EuCoPdAl9 (P-6m2) / DFT-PBEsol / a-axis lattice constant: 7.956 angstrom / c: 3.877 angstrom / D_calc: 4.376 g/cc / mean distance to the closest neighbouring atom: 2.522 angstrom
tetragonal ZrCs2F4Br2 (P4/mmm), +2% [001] uniaxial strain / DFT-PBE / a-axis lattice constant: 4.516 angstrom / c: 12.58 angstrom / D_calc: 3.837 g/cc / mean distance to the closest neighbouring atom: 2.630 angstrom / d_min(Zr–first shell): 1.983 angstrom / maximum first-shell Zr–neighbour separation r_max: 1.983 angstrom
tetragonal FeTa2O6 (iron(II) tantalate) (P42/mnm) / PBE+U / a-axis lattice constant: 4.823 angstrom / c: 9.277 angstrom [observed: a = 4.75 Å (tapiolite)]
monoclinic GaInScN3 (Cm), -0.8% biaxial strain parallel to (100) / DFT-PBEsol / a-axis lattice constant: 12.31 angstrom / cell parameter along the b axis: 3.365 angstrom / c: 8.007 angstrom / D_calc: 5.583 g/cc / mean distance to the closest neighbouring atom: 2.021 angstrom / d_min(Ga–first shell): 1.931 angstrom
tetragonal Hf2PbBaO6 (P4/mmm), under an applied pressure of 5 GPa / DFT-PBE / a-axis lattice constant: 4.146 angstrom / c: 8.287 angstrom / D_calc: 9.297 g/cc / mean distance to the closest neighbouring atom: 2.240 angstrom / average of the 12 shortest interatomic distances from the Pb site: 2.928 angstrom
tetragonal Co2Hf9As4 (P4/mbm) / DFT-PBE / a-axis lattice constant: 12.31 angstrom / c: 3.627 angstrom
NiCuAl3 (P3m1) / DFT-PBEsol / a-axis lattice constant: 4.068 angstrom / c: 4.891 angstrom / D_calc: 4.814 g/cc / mean distance to the closest neighbouring atom: 2.429 angstrom / d_min(Cu–first shell): 2.444 angstrom / maximum first-shell Cu–neighbour separation r_max: 2.749 angstrom
Rb5Fe2CrO6 (I-42d) / PBE+U / a-axis lattice constant: 8.763 angstrom / c: 15.32 angstrom
rhombohedral ordered Sc0.75Ga0.25N (R-3m) / DFT-PBEsol / a-axis lattice constant: 3.137 angstrom / c: 60.51 angstrom / D_calc: 5.035 g/cc / mean distance to the closest neighbouring atom: 2.199 angstrom / d_min(Sc–first shell): 2.210 angstrom / maximum first-shell Sc–neighbour separation r_max: 2.230 angstrom
NbReS2Te2 (P-6m2), at 4 GPa / PBE+D3(BJ) / a-axis lattice constant: 3.313 angstrom / c: 12.41 angstrom / D_calc: 8.424 g/cc / mean distance to the closest neighbouring atom: 2.581 angstrom / d_min(Re–first shell): 2.396 angstrom / maximum first-shell Re–neighbour separation r_max: 2.396 angstrom
GeBiGaSe4 (I-4m2), at 3 GPa / DFT-PBE / a-axis lattice constant: 5.621 angstrom / c: 10.68 angstrom / D_calc: 6.570 g/cc / mean distance to the closest neighbouring atom: 2.700 angstrom / d_min(Ga–first shell): 2.557 angstrom / maximum first-shell Ga–neighbour separation r_max: 2.817 angstrom
LiSbSe2 (Fddd) / DFT-r2SCAN / a-axis lattice constant: 7.996 angstrom / cell parameter along the b axis: 8.004 angstrom / c: 11.52 angstrom / D_calc: 5.162 g/cc / mean distance to the closest neighbouring atom: 2.829 angstrom
KAsF6 (R-3) / DFT-PBE (remark: doubtful) / a-axis lattice constant: 5.628 angstrom
Ti3VO8 (Cmmm) / DFT-PBEsol / a-axis lattice constant: 6.461 angstrom / cell parameter along the b axis: 6.494 angstrom / c: 5.828 angstrom / D_calc: 4.380 g/cc / mean distance to the closest neighbouring atom: 1.925 angstrom / d_min(V–first shell): 1.903 angstrom
YCuCoP2 (I-4m2), -3% uniaxial strain along [001] / DFT-PBE / a-axis lattice constant: 3.901 angstrom / c: 9.379 angstrom / D_calc: 6.362 g/cc / mean distance to the closest neighbouring atom: 2.427 angstrom / d_min(Y–first shell): 2.988 angstrom / maximum first-shell Y–neighbour separation r_max: 3.050 angstrom
Ga2AlNAs2 (P3m1), -1.5% biaxial strain in the (0001) plane / DFT-PBE / a-axis lattice constant: 3.747 angstrom / c: 9.371 angstrom / D_calc: 4.812 g/cc / mean distance to the closest neighbouring atom: 2.194 angstrom / d_min(As–first shell): 2.384 angstrom / maximum first-shell As–neighbour separation r_max: 2.480 angstrom
orthorhombic ordered Sn0.2Si0.3Ge0.5 (Imm2) / DFT-r2SCAN / a-axis lattice constant: 4.070 angstrom / cell parameter along the b axis: 20.35 angstrom / c: 5.784 angstrom / D_calc: 4.748 g/cc / mean distance to the closest neighbouring atom: 2.448 angstrom / d_min(Si–first shell): 2.406 angstrom
δ′-dititanium nitride / DFT-PBEsol / a-axis lattice constant: 4.112 angstrom / c: 8.780 angstrom / D_calc: 4.909 g/cc / mean distance to the closest neighbouring atom: 2.034 angstrom / d_min(N–first shell): 2.034 angstrom / maximum first-shell N–neighbour separation r_max: 2.062 angstrom [observed: a = 4.226, c = 8.452 Å (tetragonal ordered, annealed at 800 K); Ti2N (P42/mnm): density = 4.913 g/cm³ (X-ray density)]
trigonal Al10WNb (P312), +3% biaxial strain parallel to (0001) / DFT-r2SCAN / a-axis lattice constant: 5.054 angstrom / c: 8.788 angstrom / D_calc: 4.670 g/cc / mean distance to the closest neighbouring atom: 2.751 angstrom / d_min(W–first shell): 2.734 angstrom / maximum first-shell W–neighbour separation r_max: 2.918 angstrom
monoclinic ordered Hf0.5Zr0.25Ti0.25N (Cm), -1.5% biaxial strain parallel to (010) / DFT-PBEsol / a-axis lattice constant: 10.25 angstrom / cell parameter along the b axis: 3.179 angstrom / c: 5.380 angstrom / D_calc: 10.62 g/cc / mean distance to the closest neighbouring atom: 2.169 angstrom / d_min(Hf–first shell): 2.168 angstrom
orthorhombic ordered Ge1.5Si1.5C (Pmm2), +2.4% biaxial strain parallel to (001) / DFT-PBEsol / a-axis lattice constant: 3.499 angstrom / cell parameter along the b axis: 3.664 angstrom / c: 19.99 angstrom / D_calc: 4.228 g/cc / mean distance to the closest neighbouring atom: 2.121 angstrom / d_min(Ge–first shell): 2.113 angstrom
monoclinic AuSc2NaO4 (C2/m), -0.8% [100] uniaxial strain / DFT-PBE / a-axis lattice constant: 12.61 angstrom / cell parameter along the b axis: 3.264 angstrom / c: 5.614 angstrom / D_calc: 5.424 g/cc / mean distance to the closest neighbouring atom: 2.074 angstrom / d_min(Sc–first shell): 2.088 angstrom
rhombohedral MoVTaC2 (R3m), +4.5% [1-100] uniaxial strain / DFT-r2SCAN / a-axis lattice constant: 3.146 angstrom / c: 21.05 angstrom / D_calc: 9.956 g/cc / mean distance to the closest neighbouring atom: 2.114 angstrom / d_min(V–first shell): 2.135 angstrom / maximum first-shell V–neighbour separation r_max: 2.200 angstrom
hexagonal Ni2CrTiB2 (P-62m) / DFT-PBE / a-axis lattice constant: 8.194 angstrom / c: 3.052 angstrom